Cr5V3 [P4/mmm, tetragonal], +1% equibiaxial strain in (110) by SevenNet-0 (machine-learned potential) → cell volume per atom 12.1 Å^3/atom